HSE06+D3 predicts that HfS₂Br₂ [No. 12] has a minimum distance from S to its nearest neighbors of 2.046 Å and a longest S bond length in the first coordination shell of 2.046 Å.